(100) silicon with a 2×1 dimer reconstruction and every dimer atom singly F-terminated, etch step (*Si)2(*SiF)CF → the surface without it + CF2(g) (CF2 leaving, with its neighbour's F; C in place of the reacting Si atom), lateral cell size: 1.18 nm²
functional: HSE06-D3(BJ)//r2SCAN+rVV10
remark: its k-points omit Γ, so the gap may be too wide
theoretical pre-reaction bandgap of the thin slab with surface states: 1.84 eV
vacuum-aligned HOMO level of the starting slab: -7.14 eV
vacuum-aligned LUMO level of the starting slab: -5.30 eV

α-quartz SiO2(0001) with 9.7 F per nm², etch step (*O)2SiF2 + CH3F(g) → (*O)SiF3 + *OCH3 (CH3F breaking the Si-O back bond), 1.44 nm² cell
functional: HSE06-D3(BJ)//r2SCAN+rVV10
remark: one edge is a state of the slab's back
theoretical pre-reaction bandgap of the thin slab with surface states: 7.75 eV
vacuum-aligned HOMO level of the starting slab: -10.33 eV
vacuum-aligned LUMO level of the starting slab: -2.58 eV
theoretical thin-slab band gap including surface states at the transition state: 4.56 eV
theoretical E_gap (thin slab, incl. surface states, products adsorbed): 6.83 eV